Simulation summary

Ca2AgGaTe4 in P21/m, #11 | HSE06 | calculated E_g (direct): 1.68 eV | calculated electronic band gap E_g with SOC included: 1.22 eV